Simulation summary

1. Ca3CuCd5 in P-3m1: PBEsol formation energy from the elements -0.28 eV atom⁻¹
2. strontium thiocyanate in Pnnm: PBEsol formation energy from the elements -0.40 eV atom⁻¹
3. pyrochlore Lu2Ge2O7 in Fd-3m: r2SCAN formation energy from the elements -2.84 eV atom⁻¹
4. MgGaCl3 in Pnma: r2SCAN formation energy from the elements -1.60 eV atom⁻¹
5. RbF2 in I4/mmm: r2SCAN+rVV10 formation energy from the elements -2.09 eV atom⁻¹
6. α-zinc pyrovanadate: r2SCAN formation energy from the elements -2.24 eV atom⁻¹
7. HgCd2Br6 in P-31m: r2SCAN+rVV10 formation energy from the elements -0.87 eV atom⁻¹
8. CsVTeO6 in Ima2: r2SCAN formation energy from the elements -1.89 eV atom⁻¹